First-principles data

r²SCAN+rVV10 gives a slab model of the orthorhombic Pca21 HfO2 (011) surface (free-standing, 16 cation layers) (bulk P ∥ c, clean slab, +/− faces set by P as cut) (remark: not checked against measurements; the film left that phase as it relaxed, and what it became depends on the search; the phase may yet survive in DFT; a lower form may have been missed) an excess energy per surface area (mean of both faces, relative to the crystal) of 2.114 J/m², an energy relative to the bulk monoclinic (P21/c) phase of 351.0 meV per cation and a vacuum level at the polarization's positive face minus that at its negative face of 0.00 eV.

r²SCAN on r²SCAN+rVV10 geometries predicts that a free-standing (011) film of 8 cation layers cut from polar orthorhombic (Pca21) ZrO2 (polar axis c, with 2 H2O taken up on each face per 38 Å² cell) (remark: not checked against measurements; includes the effect of the field from its faces' net charge; it may have no barrier to the lower form; only metastable) has an excess energy per surface area (mean of both faces, relative to the crystal and free H2O at 0 K) of 0.354 J/m² and an energy relative to the bulk monoclinic (P21/c) phase and free H2O at 0 K of 154.3 meV per cation.

r²SCAN+rVV10 predicts that a free-standing (100) slab of tetragonal (P42/nmc) Hf0.5Zr0.5O2 with 4 cation layers (indices in the a, b, c = 3.6, 3.6, 5.2 Å setting, Hf/Zr alternating plane by plane, adsorbate-free) (remark: not checked against measurements; the film left that phase as it relaxed, and what it became depends on the search) has an excess energy per surface area (mean of both faces, relative to the crystal) of 1.480 J/m², an energy relative to the bulk monoclinic (P21/c) phase of 950.9 meV per cation and a magnitude of the difference between its faces' vacuum levels of 0.00 eV.

PBEsol on r²SCAN+rVV10 geometries gives a free-standing (0001) film of 4 cation layers cut from hexagonal (P-3m1) La2O3 (indices based on a 3.9 × 3.9 × 6.1 Å unit cell, 2×2 supercell, coverage of 5 H2O per 53 Å² on each side) (remark: not checked against measurements; the film left that phase as it relaxed, and what it became depends on the search; the phase may yet survive in DFT) an excess energy per surface area (mean of both faces, relative to the crystal and free H2O at 0 K) of -0.993 J/m² and an energy relative to the bulk hexagonal (P-3m1) phase and free H2O at 0 K of -414.0 meV per cation.